Within DFT (PBEsol), VW (Fd-3m) is found to have a volume of 14.3 Å^3/atom. La2AgAu (R-3m) was studied in AM05, where its ΔHf equals -0.31 eV atom⁻¹.